Simulation summary

[r2SCAN ΔSCF on r2SCAN+rVV10 geometries] O-covered Mo(110) (0.50 ML, threefold sites, 2×1), surface Mo atom (bonded to H, O and 10 Mo; 1.1 Å below the adsorbate-free surface's top heavy atom) beside reacted GeH4 (split into GeH3 (on Mo) and H (on Mo)), 0.89 nm⁻² coverage (remark: its lab check passed, but had no case like this; other products may be lower): Fermi-referenced Mo 3d5/2 XPS binding energy calibrated to a single measured peak = 228.10 eV, molybdenum 3d5/2 core-electron binding energy shift (ΔCEBE) from the same level in the substrate = 0.20 eV, initial-state contribution to the Mo 3d5/2 core-level shift relative to the substrate peak = 0.28 eV, screening component of the substrate-referenced molybdenum 3d5/2 binding-energy shift = -0.08 eV